{"compound": "InBiSe₂(11-20)", "space_group": "R3m, no. 160", "system": "slab thickness = 6.3 Å", "method": "HSE06", "IP [eV]": 4.8}
{"compound": "GaAlNP", "space_group": "P-4m2, no. 115", "system": "substitutional O on the N site, 1 out of 8", "method": "r2SCAN", "ΔE_sub [eV]": -1.8}
{"compound": "Hf2ZrTiSi8", "space_group": "C222", "system": "Al substituting for Si (next to 2 Hf, 5 Si, 2 Ti and 1 Zr), 12.5% Al", "method": "r2SCAN", "DOS within ~0.4 eV of E_F [states/eV per atom]": 0.394}
{"compound": "SrAuBi2", "space_group": "P4/nmm", "system": "(100) surface, 4.7 Å film", "method": "PBEsol", "work function [eV]": 3.6}
{"compound": "MgFeIr₂(110)", "space_group": "Fm-3m, no. 225", "system": "slab thickness = 4.3 Å", "method": "PBEsol", "calculated band gap E_g [eV]": 0.0}
{"compound": "Ti4Ni2P3", "space_group": "Amm2", "method": "LDA", "DOS within ~0.4 eV of E_F [states/eV per atom]": 0.598}
{"compound": "Hf₃Rh₂PdGaAl₂", "space_group": "Cm, no. 8", "system": "substitutional Co on the Rh site, 1 out of 6", "method": "TM", "DOS within ~0.4 eV of E_F [states/eV per atom]": 0.476}
{"compound": "ZnTiN2", "space_group": "Pna21", "system": "In substituting for Ti, 1 in 8", "method": "LDA", "remark": "doubtful", "M_tot per cell [Bohr magnetons]": 0.003, "maximum local spin moment [Bohr magnetons]": 0.001}
{"compound": "MgTi₅Ni₆", "space_group": "C2/m, no. 12", "system": "substitutional Nb on the Ti site (site 2 of 3), 1 out of 10", "method": "mBEEF", "DOS within ~0.4 eV of E_F [states/eV per atom]": 0.877}
{"compound": "La₂PtGa(100)", "space_group": "P2₁/m, no. 11", "system": "slab thickness = 17.1 Å", "method": "r²SCAN+SOC", "work function [eV]": 3.2}
{"compound": "Ti2Te3", "space_group": "R-3", "system": "neutral Ti vacancy (8-fold site), 30-atom cell", "method": "HSE06", "DOS within ~0.4 eV of E_F [states/eV per atom]": 0.493}
{"compound": "VRu₄Si₃", "space_group": "P4/mmm, no. 123", "method": "PBEsol+DMFT", "largest screened d-shell local moment in the paramagnetic phase [Bohr magnetons]": 0.894, "largest instantaneous d-electron local moment [Bohr magnetons]": 1.943, "quasi-particle mass in units of the bare band mass": 1.776}
{"compound": "Cs4Cl3Br", "space_group": "I4/mmm", "system": "(100) surface, 10.5 Å film", "method": "HLE17", "IP [eV]": 6.8}
{"compound": "FeCo8Ni", "space_group": "Pm", "system": "Al substituting for Fe, 1 in 4", "method": "r2SCAN", "DOS within ~0.4 eV of E_F [states/eV per atom]": 0.825, "spin polarization around the Fermi energy [%]": -68.70, "M_tot per cell [Bohr magnetons]": 66.83, "maximum local spin moment [Bohr magnetons]": 2.865}
{"compound": "Nb₄VIr₅", "space_group": "P4/mmm, no. 123", "method": "HSE06", "remark": "doubtful: it includes the strain energy of another functional's geometry", "formation energy per atom [eV/atom]": -0.6}
{"compound": "KScSe2", "space_group": "R3m", "system": "(11-20) surface, 17.7 Å film", "method": "mBEEF", "IP [eV]": 4.7}